Simulation summary

Crystal  Space group  Theory  Result
orthorhombic AgI  Cmcm, #63  DFT-r2SCAN  magnetic moment 0.00 μB per atom
cubic Ru2CdTe  Fm-3m, #225  DFT-r2SCAN  volume 16.5 Å³ per atom